DFT results

| compound | system | theory | remark | Hirshfeld charge of the N atom (in the top atomic layer) [e] | Hirshfeld charge of the N atom (in the third atomic layer (between the dimer rows)) [e] | Hirshfeld charge of the N atom (in the third atomic layer (under a dimer row)) [e] | Hirshfeld charge of the N atom (in the fourth atomic layer (between the dimer rows)) [e] | Hirshfeld charge of the N atom (in the fourth atomic layer (under a dimer row)) [e] | Hirshfeld charge of the N atom (in the sixth atomic layer) [e] |
|---|---|---|---|---|---|---|---|---|---|
| H-saturated Si(001)-(2×1) surface | neutral N atom on Si's site, 2.36 nm² cell | r2SCAN+rVV10 | includes a rearrangement of the surface | -0.22 | -0.32 | -0.32 | -0.32 | -0.32 | -0.32 |